Simulation summary

amorphous InGaZnO4 (a-InGaZnO4), Zn atom (bonded to 4 O; 3.04 Å from the defect) at an O vacancy holding two H (charge +2; as one H on metal and a hydroxyl; the missing O was bonded to 3 In; nearest metals In at 2.0 Å, In at 2.1 Å, In at 2.3 Å, Zn at 3.1 Å and In at 3.2 Å); r2SCAN meta-GGA (remark: not checked against measurements; a learned potential made the glass; without the cell's charged background, about 0.2 eV higher per unit of positive charge; with the core hole its sign may differ); Zn 1s binding energy shift without final-state effects, relative to the Zn average in the defect-free film 0.21 eV; initial-state chemical shift of the Zn 1s XPS binding energy from the same atom's defect-free value 0.13 eV